Computed values

* Cu(111) (clean surface), surface Cu atom (bonded to H and 9 Cu, and to Si of the adsorbate; 0.1 Å above the adsorbate-free surface's top heavy atom; one of 2 alike) beside intact adsorbed SiH2Me2, θ = 1.14 nm⁻²: PBEsol ΔSCF on r2SCAN+rVV10 geometries (remark: its lab check passed, but had no case like this) EB(Cu 2p3/2) (EF = 0, calibrated to one experimental line) 933.35 eV, Cu 2p3/2 binding energy shift relative to the substrate peak 0.53 eV